DFT results

| compound | system | theory | remark | surface energy σ (mean of both faces, relative to the equally strained crystal) [J/m²] | E_rel (ref. bulk m-phase, P21/c, at zero strain) [meV per cation] | ΔE_bulk of the parent crystal at the same strain vs. the strain-free m-phase (P21/c) [meV per cation] |
|---|---|---|---|---|---|---|
| isolated slab with 5 metal-atom layers built from bulk antipolar Pbca HfO2 in the (211) orientation | orientation referred to a 10.0 Å × 5.2 Å × 5.0 Å cell, in-plane strain ε_xx = ε_yy = +1.5%, uncovered faces | one-shot HSE06 on r2SCAN+rVV10 orbitals and geometries | not checked against measurements | 1.31 | 451.8 | 73.7 |